Simulation summary

At the r²SCAN+rVV10 level, the etch step *Ti + *OH + HCl(g) → *Ti-Cl + H2O(g) (HCl turning OH into H2O; once the site has reacted with 1 HCl) on unmodified anatase TiO2(001) (periodic surface cell, 1.28 nm² in area) (remark: not checked against measurements; a higher saddle may lie on the way; a lower path may exist; a spin crossing wasn't calculated; other bonds change too; the path doesn't form the gaseous product; the saddle covers only a later part of the step; the saddle covers only part of the step; the surface is metastable, as it has a lower form) shows an ETS − E_products(ads) of 1.89 eV.
At the HSE06-D3(BJ)//r²SCAN+rVV10 level, the reaction AsH3(g) + Cl* → AsH2* + HCl(g) (exchange with a surface group; the two bonds swap partners) at a surface Ge atom on Ge(001)-(2×1)-Cl surface (slab model with a 2.56 nm² lateral cell) (remark: not checked against measurements; a higher saddle may lie on the way; the saddle covers only a later part of the step; the saddle covers only part of the step) shows a barrier for the back reaction of the adsorbed products of 0.63 eV.
At the HSE06-D3(BJ)//r²SCAN+rVV10 level, the reaction O-AlMeCl* + H2O → O-AlCl(OH)* + CH4 (co-reactant's ligand exchange; following O-H* + AlMe2Cl → O-AlMeCl* + CH4; the grafted Al is bonded to one O and one OH of the surface) on hydroxylated hexagonal La2O3(0001) surface with 10.0 OH/nm² (slab model with a 1.20 nm² lateral cell) (remark: r2SCAN+rVV10 missed its lab check on barriers; a higher saddle may lie on the way; the barrier may be largely the molecule's release from another site; the saddle covers only a later part of the step; the saddle covers only part of the step) shows a barrier for the back reaction of the adsorbed products of 2.05 eV.
At the HISS level, an O vacancy near the interface of amorphous SiO2 on β-Ga2O3(-201) (0.4 Å into the amorphous SiO2 from interface 1, total charge +2, reaction: H in the O vacancy + H on a nearby anion → the vacancy + H2) (remark: one path at one site in one model; an end point may not be fully relaxed; more than one step, with one saddle converged; the products have a lower arrangement; not checked against measurements) shows a reverse barrier of 1.30 eV.
At the r²SCAN+rVV10 level, the etch step (*O)2Si(OH)2 + H2O(g) → (*O)Si(OH)3 + *OH (H2O breaking the Si-O back bond, with a neighbouring group of the surface as the proton's relay; once the site has reacted with 1 H2O) on SiO2 (amorphous, free surface OH: 1.4 nm⁻²) (reacting Si initially has O nearest neighbors at 1.61, 1.63, 1.63 and 1.64 Å and loses its bond to the one at 1.63 Å, 1.45 nm² cell) (remark: this method missed its lab check on barriers; a higher saddle may lie on the way; one patch of a glass that a learned potential made; one site of one small amorphous model; other bonds change too; the saddle covers only a later part of the step; the saddle covers only part of the step; the surface is metastable, as it has a lower form) shows a reverse barrier height (from an intermediate state) of 1.18 eV.
At the HSE06-D3(BJ)//r²SCAN+rVV10 with a CCSD(T) cluster correction level, the etch step (*N)2SiCl2 + HF(g) → (*N)SiCl2F + *NH (HF breaking the Si-N back bond; once the site has reacted with 1 HCl; the site also has a dative bond to *NH2) on β-Si3N4(0001) at surface densities of 6.0 Cl nm⁻² and 6.0 NH nm⁻² (simulation box with 1.50 nm² in-plane area) (remark: r2SCAN+rVV10 missed its lab check on barriers; a barrierless path may exist; includes the relief of any strain from the step before; other bonds change too) shows a reverse barrier of 2.56 eV.
At the HSE06-D3(BJ)//r²SCAN+rVV10 level, the reaction OH* + EtSH → SEt* + H2O (surface group's replacement) on hydroxylated bixbyite In2O3(111) with 3.4×10¹⁴ cm⁻² bridging OH groups (slab model with a 1.78 nm² lateral cell) (remark: not checked against measurements; a barrierless path may exist; a higher saddle may lie on the way; the saddle covers only a later part of the step; the saddle covers only part of the step) shows a barrier for the back reaction of the adsorbed products of 0.49 eV.
According to HSE06, a threefold-coordinated Si with two O and one Si neighbours and an unpaired dangling bond, near the SiO2/Si(111) interface (1.4 Å into the amorphous SiO2 from interface 1, total charge 0, reaction: Si-H → bare Si + H in a nearby bond) (remark: one path at one site in one model; the end is hardly a minimum; the products have a lower arrangement; this method missed its lab check) has a reverse barrier of 0.03 eV and a reaction energy of 3.41 eV.
At the HSE06-D3(BJ)//r²SCAN+rVV10 with a ωB97M-V cluster correction level, the etch step (*Si)SiCl3 → *SiCl + SiCl2(g) (SiCl2 leaving; once the site has reacted with 2 Cl2) on (100) surface of Si0.5Ge0.5 in the 2×1 reconstruction with one Cl at each end of every dimer (Si site (starting bonds Cl 2.05, Cl 2.05, Cl 2.06, Si 2.46 Å) whose 2.06 Å and 2.46 Å bonds are both broken, cell area 1.22 nm²) (remark: r2SCAN+rVV10 missed its lab check on barriers; includes the strain of a crowded layer; may include the relief of strain in an etched pit; one random arrangement of the alloy) shows a transition-state energy relative to the adsorbed products of 0.23 eV.
According to r²SCAN+rVV10, a Ge dangling bond backed by two Si and one Ge near the interface of SiO2 on relaxed Si0.5Ge0.5(001) (1.4 Å into the Si0.5Ge0.5 from interface 1, total charge 0, reaction: Ge-Cl + H2O → Ge-OH + HCl) (remark: one path at one site in one model; an end point may not be fully relaxed; the climb out of an intermediate well exceeds this barrier; more than one step, with one saddle converged; not checked against measurements) has a reverse barrier of 0.08 eV.
According to ωB97M-V//r²SCAN+rVV10, the reaction Ga(C2H5)3(g) + NH2* → NH(Ga(C2H5)2)* + C2H6(g) (exchange with a surface group; the two bonds swap partners) at a surface Al atom on H/AlN(0001), with the reaction site excluded from the H coverage (H adatoms at 0.75 per surface atom, one of them on an adjacent Al, 1.00 nm² cell) (remark: not checked against measurements; a higher saddle may lie on the way; a lower path may exist; the saddle covers only a later part of the step; the saddle covers only part of the step; the saddle may be that of another motion; the surface rearranged as it relaxed) has an Eb,rev from an intermediate state of 1.90 eV.
According to HSE06, an O vacancy near the interface of monoclinic HfO2 with its (001) face on amorphous SiO2 (6.0 Å into the amorphous SiO2 from interface 1, total charge 0, reaction: Si-Si + HCl → Si-Cl + H-Si) (remark: one path at one site in one model; not checked against measurements) has a reverse barrier of 1.95 eV.
According to HISS, an O vacancy near the a-SiO2/monolayer-MoS2 interface (8.0 Å into the amorphous SiO2 from interface 1, total charge +1, reaction: Si-H-Si → Si-Si + H on a nearby anion) (remark: one path at one site in one model; may include a change elsewhere in the stack; the products have a lower arrangement; not checked against measurements) has a reverse barrier of 1.89 eV and a reaction energy of 0.85 eV.
At the HSE06 level, O-vacancy defect near the interface between HfSiO4 and Si(001) (0.4 Å into the amorphous HfSiO4 from interface 1, the upper (001) face of Si against HfSiO4, total charge +2, reaction: H in the O vacancy + H on a nearby anion → the vacancy + H2) (remark: one path at one site in one model; not checked against measurements) shows a reverse barrier of 0.65 eV.
At the HSE06-D3(BJ)//r²SCAN+rVV10 level, the etch step *Hf + *OH + HCl(g) → *Hf-Cl + H2O(g) (HCl turning OH into H2O) on a-HfO2 surface, OH coverage 6.7 nm⁻² (periodic surface cell, 1.19 nm² in area) (remark: not checked against measurements; a barrierless path may exist; a higher saddle may lie on the way; a lower path may exist; one patch of a glass that a learned potential made; the saddle covers only a later part of the step; the saddle covers only part of the step) shows an ETS − E_products(ads) of 0.08 eV.
At the r²SCAN+rVV10 level, the reaction O-GaEt2* + H2O → O-GaEt(OH)* + C2H6 (co-reactant's ligand exchange; following O-H* + GaEt3 → O-GaEt2* + C2H6; the grafted Ga is bonded to one O and one OH of the surface) on hydroxylated wurtzite ZnO(0001) with 5.6 bridging OH/nm² (slab model with a 1.08 nm² lateral cell) (remark: this method missed its lab check on barriers; a higher saddle may lie on the way; the barrier may be largely the molecule's release from another site; the polar slab has an unscreened field; the saddle covers only a later part of the step; the saddle covers only part of the step) shows a barrier for the back reaction of the adsorbed products of 1.47 eV.